DFT results

* a-Si3N4 with an areal density of 4.3 per nm² for NH2 and 4.3 per nm² for NH, reaction Mo(CO)6 → MoC6O6(NH2)* (in which the surface's Si-N bond parts, with what it took from the surface in brackets) at a full inhibitor layer of trichloro(propyl)silane (bound by Si(nPr)Cl3 + H* → SiC3H7Cl2* + HCl; 2.6 per nm²), less one molecule per cell,, 1.16 nm² cell, gas at 10 Pa: transition-state theory on r2SCAN+rVV10 (remark: not checked against measurements; from a constrained structure, not a true saddle; its edge-sharing tetrahedra may be unusually reactive; one patch of a glass that a learned potential made; the product can fall back, so it assumes a further step that takes 1 s; the slab has a lower form; with estimated vibrations) log10 of the site-normalized net reaction rate in s⁻¹ at 150 °C, with competing channels neglected -19.8, log10 of the site-normalized net reaction rate in s⁻¹ at 250 °C, with competing channels neglected -16.6, log10 of the site-normalized net reaction rate in s⁻¹ at 350 °C, with competing channels neglected -15.9
* self-trapped-hole peroxide state (q = +2) in low-density amorphous InGaZnO4 (ρ = 4.75 g/cm³), on atoms within a few Å of an O site at the top of the valence band, originally bonded to Zn at 1.91 Å, Zn at 1.98 Å, In at 2.06 Å: HSE06 (relaxed in HSE06) (remark: a learned potential made the glass; not checked against measurements, and a related check on crystals missed; one site in one model) effective U parameter (correlation energy) 0.19 eV
* reaction Mo(acac)2* + O* → Mo(acac)* + CH3C(O)2CHC(CH3)O* on Mo(321), acac: acetylacetonate: optB88-vdW//rev-vdW-DF2 (remark: this method puts whole depositions too far uphill) reaction energy with each species adsorbed separately 0.42 eV
* the aqueous equilibrium [Co(H2O)6]²⁺ + HPO4²⁻ ⇌ [Co(HPO4)(H2O)5] + H2O, ligand, in any protonation state: phosphate: PBE0-D3(BJ)/SMD//B3LYP-D4 with 12 explicit outer waters (remark: the same calculation in ωB97M-V/SMD missed its lab check; the method's mean absolute error on like measurements is 2.2 log units) log10 K_assoc at T = 25 °C 6.0
* Si, substitutional vanadium dopant, net spin 1 μB at charge 0 and 2 μB at charge -1: HISS (remark: the spin is unsure; such values missed their lab check) lattice relaxation energy in charge state 0, starting from the relaxed structure of charge state -1 0.04 eV, Huang–Rhys factor on the q = 0 potential energy surface, starting from the q = -1 structure 1.4, effective phonon energy at charge 0, 0/-1 configuration coordinate 30 meV, lattice relaxation energy in charge state -1, starting from the relaxed structure of charge state 0 0.04 eV, Huang–Rhys factor on the q = -1 potential energy surface, starting from the q = 0 structure 1.4, effective phonon energy at charge -1, 0/-1 configuration coordinate 30 meV
* zinc-blende SiC, F(C), in its lowest form at each charge: HSE06 (remark: it may have changed its form; a charge isn't stable at this strain; not checked against measurements) ε(+2/+1) − E_VBM at -2% (001) biaxial strain, lowest-energy orientation 0.803 eV, Fermi level above EV at which the stable charge state changes between +2 and +1, for the lowest-energy defect orientation at -1% strain under uniaxial stress along [110] 1.005 eV
* an adlayer of CH3O on Ru(10-11), 0.93 nm² cell: rev-vdW-DF2 work function at a coverage of 6.5 per nm² 3.22 eV, average Bader charge per adsorbate at a coverage of 6.5 nm⁻² -0.51 e, work function at a coverage of 7.6 per nm² 3.30 eV, average Bader charge per adsorbate at a coverage of 7.6 nm⁻² -0.50 e, work function at a coverage of 8.6 per nm² 3.05 eV, average Bader charge per adsorbate at a coverage of 8.6 nm⁻² -0.50 e
* zinc oxide (ZnO), Sn(Zn), charge +2, no free-carrier scattering, 1e20 defects/cm³: HSE06 (partly with r2SCAN force constants) + T-matrix and Boltzmann transport (remark: the same calculation in r2SCAN missed its lab check on dopants that give free carriers; the defect's scattering is probably a little low; the change in the bonds probably reaches beyond the atoms calculated) defect contribution to the mean phonon scattering rate at 1.5 THz 2.7 ns⁻¹, defect contribution to the mean phonon scattering rate at 2 THz 13 ns⁻¹, defect contribution to the mean phonon scattering rate at 3 THz 51 ns⁻¹, defect contribution to the mean phonon scattering rate at 4 THz 47 ns⁻¹
* aqueous conversion of [In(HP2O7)(OH)(H2O)3]⁻ (octahedral, singlet, ligand bound by 2 phosphoryl O, protonated at phosphoryl O) to [In(HP2O7)(OH)(H2O)2]⁻ (trigonal bipyramidal, singlet, ligand bound by 2 phosphoryl O, protonated at phosphoryl O), balanced by liquid water; ligand, in any protonation state: pyrophosphate: r2SCAN-D4/SMD//B3LYP-D4 with no outer waters (remark: not checked against measurements) standard Gibbs energy difference (products − reactants) at 25 °C 20.7 kJ mol⁻¹
* third transition state in the aqueous cleavage of the B-O bond of B(OH)2-OSi(OH)3 (a cluster model of borosilicate glass) by H3PO4, 2 further explicit waters, etchant at 1 mol/L, associative path; at this point: B-O breaks: B3LYP-D4/C-PCM B(central)–O(leaving) bond length 1.796 Å, magnitude of the unstable-mode frequency 93 cm^-1
* amorphous Al2SiO5 network, one N2 molecule, at one cell's lowest site, centred 2.39 Å from the nearest atom of the undisturbed glass, closest contact N to Al 2.24 Å: r2SCAN+rVV10 (remark: not checked against measurements; a learned potential made the glass; bonds of the glass change) solution energy (relative to the free gas, negative if bound) 0.10 eV, ZPE correction to E_sol 0.06 eV
* tetragonal (P42/nmc) HfO2 with Ti on 6.25% of the cation sites, clamped to the polar phase's (111) plane at -3% biaxial strain, in its own lowest orientation, one quasi-random Hf30Ti2O64 cell: r2SCAN+rVV10 (remark: the tetragonal cell is distorted, and is tetragonal only on average) average dynamical charge of Ti, Born (transverse) 5.08 e, average dynamical charge of Hf, Born (transverse) 5.12 e, average dynamical charge of O, Born (transverse) -2.56 e
* aqueous conversion of [Zr(H3SiO4)(OH)3(H2O)2] (distorted octahedral, singlet, ligand bound by 1 O, protonated at O ×3) to [Zr(H3SiO4)(OH)3(H2O)] (trigonal bipyramidal, singlet, ligand bound by 1 O, protonated at O ×3), balanced by liquid water; ligand, in any protonation state: silicate: PBE0-D3(BJ)/SMD//B3LYP-D4 with no outer waters (remark: not checked against measurements) standard Gibbs energy difference (products − reactants) at 25 °C 5.1 kJ mol⁻¹
* TS2 for aqueous Si–O hydrolysis of SiF3-OSi(OH)F2 (SiO2 cluster model) by H2O, 3 further explicit waters, in pure water, associative path; at this point: H transfer: B3LYP-D4/C-PCM Si(central)–O(leaving) bond length 1.664 Å, magnitude of the unstable-mode frequency 511 cm^-1
* isolated neutral S–K diatomic system, lowest electronic state found, relative to the separate atoms: scalar-relativistic CCSD(T) (remark: not checked against measurements) V(r = 1 Å) 84.07 eV, V(r = 1.1 Å) 53.90 eV, V(r = 1.2 Å) 35.17 eV, V(r = 1.3 Å) 23.53 eV, V(r = 1.4 Å) 16.23 eV, V(r = 1.5 Å) 11.47 eV
* post-reactive complex for Si(CH3)3(OCH3) + Si(O)(OSiH3)3 → Si(CH2)(CH3)2(OCH3) + Si(OH)(OSiH3)3 (gas phase), doublet; second reactant: a molecular model of a non-bridging oxygen, which is an Si-O radical; surface modeled: silica: PW6B95-D3(BJ)//ωB97X-D3(BJ) (remark: not checked against measurements) enthalpy minus the summed enthalpies of the isolated reactants, all at 298 K -123.7 kJ mol⁻¹
* Rh(cyclo[CCHCHCHCH])(CO)2 adsorbed on Rh(111) precovered with 5.7 CO per nm², 1.57 nm² cell: rev-vdW-DF2 (remark: this method missed its lab check on clean surfaces) formation energy referenced to solid Rh and gas-phase CH4, H2O and H2 6.87 eV
* bare (110) face of tungsten, reaction Mo(NtBu)2(NMe2)2 → Mo(NtBu)2(NMe2)* + NMe2* (Mo(NtBu)2(NMe2)2 = bis(tert-butylimido)bis(dimethylamido)molybdenum) at a full inhibitor layer of (dimethylamino)trimethylsilane (bound by SiMe3(NMe2) → SiC5H14N* + ½ H2; 2.0 per nm²), 1.48 nm² cell: optB88-vdW//r2SCAN+rVV10 (remark: not checked against measurements; an unconfirmed saddle; its electronic state is in doubt; the inhibitors move aside, over an unknown barrier) energy barrier with respect to the adsorbed state 2.60 eV
* cyclo[CH(SiH)CHCHCHCH](ad) → C5H5(ad) + SiH(ad) reaction on the Si termination of TiSi(210) (unit cell with b < c < a): RPBE//rev-vdW-DF2 (remark: not checked against measurements) reaction energy with each species adsorbed separately -0.27 eV
* one-layer-thick CuInP2S6 sheet with a CuInP2S6-type crystal structure, at +2% biaxial strain, in a form with the mobile ion in the middle plane, moved towards the other metal, on the polar form's lattice: r2SCAN (remark: not checked against measurements) E_rel (reference: polar phase) 279.24 meV per 10-atom cell
* substrate-free HfO2 film with a thickness of 2 cation layers, cut parallel to the (100) plane of the polar Pca21 crystal, polar axis c, in-plane lattice relaxed, with areas as cut, bare: one-shot HSE06 on r2SCAN+rVV10 orbitals and geometries (remark: not checked against measurements) energy of the parent bulk crystal relative to the bulk monoclinic (P21/c) phase 71.9 meV per cation
* amorphous indium-gallium oxide (3:1 In:Ga), O atom (bonded to 1 In and 2 Ga; to 2 In and 2 Ga without the defect; 2.57 Å from the defect) at an O vacancy holding one H (charge +1; as H on metal; the missing O was bonded to 1 In and 2 Ga; nearest metals Ga at 1.7 Å, In at 2.2 Å, Ga at 2.4 Å, Ga at 2.7 Å and Ga at 3.5 Å): LAK on r2SCAN geometries (remark: such values missed their lab check; a learned potential made the glass) ¹⁷O quadrupole coupling constant (C_Q) 4.96 MHz
* the intermediate in the aqueous cleavage of the Ge-Ge bond of GeH2(GeH3)-GeH3 (a cluster model of germanium) by NH2O⁻, 3 further explicit waters, etchant at 1 mol/L, direct path with no adduct; at this point: with the bond broken and a new group on the center: ωB97M-V/SMD//B3LYP-D4 IAO charge on the central Ge atom 0.67 e, leaving Ge atom charge (IAO) -0.42 e, Wiberg bond index (WBI) for the new Ge-O bond 0.67
* the reaction Mo(N(CH3)2)2(NH2)* → Mo(N(CH3)2)(NH2)* + N(CH3)2* on Mo/N-terminated β-Mo2N(001): r2SCAN+rVV10//rev-vdW-DF2 (remark: the same calculation in rev-vdW-DF2 missed its lab check) activation barrier relative to the adsorbed reactant 0.41 eV